- Hf2Zr2TiN5 in R-3m: DFT (PBEsol) mean density of states in a window of roughly ±0.2 eV centred on E$_{F}$ 0.364 states/eV per atom
- In4Se3S in R3m: HSE06 hybrid DFT calculated energy band gap 0.74 eV
- HfTa$_{2}$ in Fd$\bar{3}$m, no. 227: r2SCAN meta-GGA cell volume per atom 19.8 A^3/atom
- CuBeN in P2$_{1}$/c, no. 14: DFT (PBEsol) (remark: without LO-TO splitting) ω$_{max}$(Γ) 956 cm^-1
- Ca$_{2}$TiTaO$_{6}$ in P4/mmm, no. 123, on the lattice of Sr2TiTaO6: r2SCAN meta-GGA calculated energy band gap 0.00 eV
- TiSeTe, two-dimensional (2D) nanosheet: RPBE (remark: doubtful) E$_{vac}$ − E$_{VBM}$ 5.29 eV
- PbSiP$_{2}$ in R3m, no. 160, -1.6% biaxial strain in the (0001) plane: optB88-vdW (remark: doubtful: the gap is so narrow that the bands may be crossed or inverted) calculated smallest direct gap 0.784 eV
- wurtzite gallium(III) nitride in P6$_{3}$mc, no. 186, +1% uniaxial strain along [11-20], other dimensions held: GFN1-xTB (tight binding) strain-induced change in total energy 0.705 meV per atom, σ (uniaxial, tension positive) 1.729 GPa
- ordered In$_{0.5}$Ga$_{0.5}$AlSe$_{3}$ in Cm, no. 8: MACE-MPA-0 (machine-learned potential) cell volume per atom 26.6 A^3/atom
- TiSn$_{4}$S$_{10}$ in P$\bar{3}$m1, no. 164: DFT-LDA (remark: doubtful: it includes the strain energy of another functional's geometry) formation energy -0.68 eV per atom
- ordered SrHf$_{0.5}$Zr$_{0.5}$O$_{3}$ in I4/m, no. 87, on the lattice of Sr2HfTiO6: DFT-LDA nearest-neighbor distance averaged over all atoms 2.097 angstrom, average nearest-neighbor distance at the 6-coordinate Zr site 2.026 angstrom
- GeSi2O6 in C2, +0.75% biaxial strain in the (001) plane: PET-OMat-S (machine-learned potential) cell volume per atom 13.8 A^3/atom
- PtNi3Ge2Si2 in Pm: MACE-MPA-0 (machine-learned potential) (remark: without LO-TO splitting) ω$_{max}$(Γ) 365 cm^-1
- nickel monoxide (NiO) in R$\bar{3}$m, no. 166: WC bulk modulus B 217 GPa [experiment: bulk modulus 173.3 GPa (trigonal, single crystal, 296 K, adiabatic, Hill average, ultrasonic pulse)]
- ordered Hf$_{0.5}$Ti$_{0.5}$O$_{2}$ in P$\bar{4}$m2, no. 115, on the lattice of HfZrO4: optB88-vdW (remark: without LO-TO splitting) ω$_{max}$(Γ) 612 cm^-1
- LuLaRu$_{6}$Si$_{4}$ in P6/mmm, no. 191, -2% biaxial strain in the (0001) plane: r2SCAN meta-GGA lattice constant a 5.462 angstrom, lattice parameter c 7.350 angstrom, theoretical density 9.030 g cm⁻³, nearest-neighbor distance averaged over all atoms 2.535 angstrom, minimum first-shell coordination distance d$_{min}$ of Si 2.404 angstrom, longest center-to-vertex distance in the Si coordination polyhedron 2.439 angstrom
- ordered AlP$_{0.75}$Sb$_{0.25}$ in Amm2, no. 38: DFT (PBE) bulk modulus B 71 GPa
- B$_{2}$AlAsSb$_{2}$ in P3m1, no. 156: DFT-LDA formation energy 0.14 eV per atom
- Ba$_{2}$HfPbO$_{6}$ in P4/mmm, no. 123: r2SCAN meta-GGA CBM effective mass 0.21 mₑ
- Sc$_{4}$In$_{2}$AlN$_{7}$ in R3m, no. 160, -0.75% uniaxial strain along [0001]: DFT (PBE) strain-induced change in total energy 0.781 meV per atom, σ (uniaxial, tension positive) -2.697 GPa
- Sr$_{4}$BiSb in Fmm2, no. 42: DFT (PBEsol) lattice constant a 7.070 angstrom, length of lattice vector b 7.084 angstrom, lattice parameter c 17.77 angstrom, theoretical density 5.086 g cm⁻³, nearest-neighbor distance averaged over all atoms 3.363 angstrom
- VTaC$_{2}$ in R$\bar{3}$m, no. 166: DFT (PBEsol) mean density of states in a window of roughly ±0.2 eV centred on E$_{F}$ 0.400 states/eV per atom, ⟨v$_{F}$⟩ 5.008 10⁵ m/s
- In4PAs3 in P-43m: GFN1-xTB (tight binding) lowest zone-center optical phonon frequency (negative if imaginary) 17.89 cm^-1
- LN (LiNbO$_{3}$) in Cmcm, no. 63: DFT (PBEsol) theoretical density 3.542 g cm⁻³, nearest-neighbor distance averaged over all atoms 1.897 angstrom, lattice constant a 6.539 angstrom, length of lattice vector b 7.543 angstrom, lattice parameter c 5.621 angstrom, minimum nearest-neighbour distance for Nb 1.777 angstrom [experiment: LiNbO3 (trigonal, R3c): density 4.64 g/cm³ (X-ray density)]